Calculated properties

[r²SCAN] VNiAs (Pnma): volume per atom = 13.2 A^3/atom
[r²SCAN] Nb2Ti3C4 (C2/m, no. 12): bulk elastic modulus = 223 GPa
[r²SCAN] Mn20W3C6 (R-3m, no. 166): elastic shear modulus = 100 GPa, Young's modulus (Y) = 244 GPa
[r²SCAN] CeCrN2 (Pnma), (112) surface: ionization potential = 3.15 eV